Compound & Case & Functional & Remark & Activation barrier relative to the adsorbed reactants [eV] & Relative TS energy (separated reactants = 0) [eV] & Energy barrier for the back reaction from the adsorbed product complex [eV] \\
\hline
Si(111), with one Cl on each top Si atom & etch step (*Si)3SiCl + HF(g) → (*Si)3SiF + HCl(g) (HF replacing Cl), 1.15 nm² cell & HSE06-D3(BJ)//r2SCAN+rVV10 with a CCSD(T) cluster correction & r2SCAN+rVV10 missed its lab check on barriers; a higher saddle may lie on the way & 1.77 & 1.65 & 1.97 \\